Computed values

SnSb2Te4 in R-3m, lead atom occupying a tin lattice site, 1 of 4 replaced | rVV10 | calculated gap between the highest occupied and lowest unoccupied levels 0.120 eV
Cd2SeTe in Cm | PBEsol0 | calculated band gap 1.55 eV